Calculated properties

Na5US5 in No. 12 by DFT (r2SCAN) -> calculated electronic band gap 1.40 eV
Pd2Se3 in No. 167 by hybrid DFT (HSE06) -> calculated electronic band gap 0.00 eV
Ti3O3N2 in No. 36 by hybrid DFT (HSE06) -> calculated electronic band gap 3.12 eV
BiMn(AsO4)2 in No. 119 by hybrid DFT (HSE06) -> calculated electronic band gap 0.00 eV
YCu3Ga2 in P63/mmc by DFT (r2SCAN) -> calculated electronic band gap 0.00 eV
TlBCl4 in P-421c by hybrid DFT (HSE06) -> calculated electronic band gap 5.77 eV
KTl2GaF6 in No. 225 by hybrid DFT (HSE06) -> calculated electronic band gap 5.89 eV
beta-MgCl2 by GW (G₀W₀@r2SCAN) -> calculated electronic band gap 8.74 eV; vs measured: MgCl2 (R-3m): band gap = 9.2 eV
KNa2NpI6 in No. 146 by hybrid DFT (HSE06) -> calculated electronic band gap 3.60 eV
Pd2VSe3 in No. 11 by hybrid DFT (HSE06) -> calculated electronic band gap 0.00 eV
Cs3Be2F8 in No. 166 by hybrid DFT (HSE06) -> calculated electronic band gap 0.00 eV
NaTl2NpCl8 in No. 10 by hybrid DFT (HSE06) -> calculated electronic band gap 0.29 eV
SrCaCl2F2 in P4/nmm by hybrid DFT (HSE06) -> calculated electronic band gap 6.95 eV
C3H13CaO11P in No. 4 by hybrid DFT (HSE06) -> calculated electronic band gap 6.69 eV
MnGeS3 in No. 14 by hybrid DFT (HSE06) -> calculated electronic band gap 2.85 eV
Tl3La3HfS8 in No. 166 by r2SCAN+rVV10 -> calculated electronic band gap 1.58 eV
Co2RuZnC in No. 123 by hybrid DFT (HSE06) -> calculated electronic band gap 0.00 eV
Rb2KCaF5 in No. 123 by hybrid DFT (HSE06) -> calculated electronic band gap 7.40 eV
ordered SrTe0.5Se0.25S0.25 in No. 10 by hybrid DFT (HSE06) -> calculated electronic band gap 2.45 eV
CaSnI in No. 166 by hybrid DFT (HSE06) -> calculated electronic band gap 0.94 eV
NiAu2Zn in No. 99 by DFT (r2SCAN) -> calculated electronic band gap 0.00 eV
BaLaMgNbO6 in F-43m by hybrid DFT (HSE06) -> calculated electronic band gap 4.77 eV
ScTaCo2Bi2 in No. 31 by DFT (r2SCAN) -> calculated electronic band gap 0.89 eV
Sr6Se5S in No. 12 by hybrid DFT (HSE06) -> calculated electronic band gap 3.10 eV